crystal	space group	case	method	remark	result
wurtzite GaN	P63mc	Re on Ga's site, charge +2, spin 1, about C3v symmetry, nucleus: N with 4 Ga at 1.93 to 1.96 Å, 3.77 Å from the atom with the most spin, mean of 6 alike	HSE06	the sign means little, as η is near 1	¹⁴N nuclear quadrupole coupling constant -0.18 MHz; EFG asymmetry parameter η 0.91
h-BN	P63/mmc	N on B's site next to N on B's site, at the measured lattice, charge -1, spin 1/2, about C1 symmetry, nucleus: N with 1 N at 1.40 Å and 1 B at 1.41 Å, 2.21 Å from the atom with the most spin	r²SCAN on HSE06 geometries	a lower, rearranged state exists	¹⁴N nuclear quadrupole coupling constant 5.16 MHz; Voronoi spin population of the atom 0.222 electrons
wurtzite AlN	P63mc	Ga on Al's site next to Li on Al's site, charge +1, spin 3/2, about Cs symmetry, nucleus: N with 3 Al at 1.89 to 1.92 Å and 1 Li at 2.09 Å, with the most spin, mean of 2 alike	r²SCAN on HSE06 geometries	-	¹⁴N nuclear quadrupole coupling constant 4.90 MHz; Voronoi spin population of the atom 0.665 electrons